Within DFT-PBE, Li2SnS3 [Cmc21] is found to have an energy of formation of -0.9 eV/atom.
NaCuS [P4/nmm] was studied in DFT-r2SCAN, where its energy of formation equals -0.8 eV/atom.
Within r2SCAN+rVV10, NbON (niobium(V) oxynitride) [P4/nmm] is found to have a density of 5.80 g/cm³, an energy above competing phases of 235 meV/atom and a cohesive energy of 6.62 eV/atom.
ZrCuSiAs-type LaZnAsO (gap: G0W0, wavelength: 808, thickness: 500) was studied in r2SCAN with independent particles and G0W0's gap, where absorption reaches 1 per μm (remark: 1.21 eV above the gap), where its photon energy at which absorption reaches 1 per μm equals 2.82 eV.
Within DFT-r2SCAN, GdThAsO2 [Cmce] is found to have a calculated band gap of 1.2 eV.
Within DFT-HSE06, BaSiB2O6 [P1] is found to have a calculated least direct gap of 7.70 eV.
In2SiS4 [I-4] was studied in DFT-r2SCAN, where its volume equals 26 Å³/atom.
Within DFT-r2SCAN, ZrNi4B [P6/mmm] is found to have a net moment of 0.0 μB/atom.
NaTl2AlF6 [Fm-3m] was studied in DFT-r2SCAN, where its density equals 6.63 g/cm³, its energy above competing phases equals -43 meV/atom and its cohesive energy equals 4.40 eV/atom.
CeAl2C2 [P-3m1] was studied in DFT-r2SCAN, where its volume equals 13 Å³/atom.
NaFe(CN)3 [R-3m] was studied in DFT-PBE, where its net moment equals 0.0 μB/atom.
Within DFT-r2SCAN, FeS (iron monosulfide) [P63mc] is found to have a net moment of 0.0 μB/atom.
Within DFT-r2SCAN, MgMn2NiP2 [P-4m2] is found to have a density of 4.62 g/cm³, an energy above competing phases of 193 meV/atom, a cohesive energy of 3.73 eV/atom and a states at Fermi level of 0.18 per eV per atom.
Within a learned potential, Reuss's bound at 300 K, on a structure that the potential relaxed and DFT didn't, Cr3Ir4O14 [P42/mnm] is found to have a Reuss bulk modulus at 300 K by a learned potential of 250.7 GPa.
Within DFT-r2SCAN, LaOsPO [P4/nmm] is found to have a density of 8.92 g/cm³, an energy above competing phases of -98 meV/atom, a cohesive energy of 6.66 eV/atom and a states at Fermi level of 0.18 per eV per atom.
NiTa2O6 (nickel tantalate) [P21/c] was studied in r2SCAN+U, where its energy of formation equals -2.8 eV/atom.